compound  symmetry  system  method  remark  result
Os  P6_3/mmc, hexagonal  Cd diffusion via vacancies, replacing osmium, with an osmium-site vacancy as its partner  r2SCAN  -  net Bader charge of the Cd atom in the transition state 0.33 e; magnetic moment of Cd at the transition state 0 μ_B; relaxation volume at the saddle point 3.0 Å3; nearest cadmium-osmium distance at the transition state 2.64 angstrom
Ni2Si  Pnma, orthorhombic  Cd hopping between interstitial positions, short axis b, intermediate axis a, long axis c  r2SCAN  -  net Bader charge of the Cd atom in the transition state 0.21 e; magnetic moment of Cd at the transition state 0 μ_B; relaxation volume at the saddle point 30.8 Å3; nearest cadmium-nickel distance at the transition state 2.32 angstrom; nearest cadmium-silicon distance at the transition state 2.36 angstrom
TaTiN2  I4_1/amd, tetragonal  Cd diffusion via vacancies, alloy with ordered site occupancy, diffusing atom at a N lattice site, forming a pair with a missing N atom  r2SCAN  -  Q_Bader(Cd), lowest-energy state -0.58 e; Cd magnetic moment in the lowest-energy configuration 0 μ_B; defect relaxation volume in the ground state 14.4 Å3; shortest Cd–Ti interatomic distance in the most stable configuration 2.38 angstrom; shortest Cd–Ta interatomic distance in the most stable configuration 2.49 angstrom; shortest Cd–N interatomic distance in the most stable configuration 2.79 angstrom
one Cd atom on free-standing nanoporous graphene with a F-terminated one-ring pore (6 C atoms removed, 6 rim atoms each bonded to one F)  -  relaxed adsorption geometry  r²SCAN+rVV10  -  Bader effective charge of Cd, positive for electron loss 0.04 e; Cd magnetic moment (Hirshfeld) 0.00 μ_B; net spin magnetization 0.0 μ_B; minimum Cd–F separation 3.31 angstrom
Ta4N3  I4/mmm  interstitial Cd, vacancy-ordered rock-salt structure  r2SCAN  -  QTAIM atomic charge q(Cd) -0.82 e; atomic magnetic moment of cadmium 0 μ_B; relaxation volume 18.7 Å3; nearest Cd–Ta separation 2.45 angstrom; nearest Cd–N separation 3.06 angstrom
single Cd impurity in porous organosilicate glass (SiCOH) with methyl groups numbering two-thirds of the Si atoms  -  q = 0, cell-to-cell mean  r2SCAN  the glass is a bond-switching model  QTAIM charge of Cd at the start of migration 0.07 e; total magnetization at the starting point of the migration path 0.0 μ_B; d_min(Cd–X), X = any atom, migration initial state 3.31 angstrom; host strain energy at the start of the migration path 0.00 eV
Nb2N  P-31m, trigonal  Cd_Nb  r2SCAN  -  QTAIM atomic charge q(Cd) 0.14 e; atomic magnetic moment of cadmium 0 μ_B; relaxation volume 3.6 Å3; nearest Cd–N separation 2.35 angstrom; nearest Cd–Nb separation 2.94 angstrom
zinc-blende CdTe  F-43m  Br on Te's site, charge +1  r2SCAN  -  4-atom average of the Cd net atomic charge (Bader) at 3.0 Å from the defect center 0.65 e; 11-atom average of the Te net atomic charge (Bader) at 4.6 Å from the defect center -0.59 e
AlTi2N  P6_3/mmc, hexagonal  Cd_N  r2SCAN  -  QTAIM atomic charge q(Cd) -1.02 e; atomic magnetic moment of cadmium 0 μ_B; relaxation volume 25.6 Å3; nearest Cd–Ti separation 2.43 angstrom; nearest Cd–N separation 3.02 angstrom